Calculated properties

Compound & Symmetry & Functional & Wavelength of the dip in reflectivity [nm] & Reflectance R(λ_dip) [%] \\
\hline
intermetallic NbZn13 & C2/m & r²SCAN & 520 & 60 \\